* In2Al2PSbAs2 (Pm): r2SCAN+D4 mixing enthalpy with respect to Pmm2 In2Al2PAs3 and Pmm2 In2Al2PSb3 19.11 meV atom⁻¹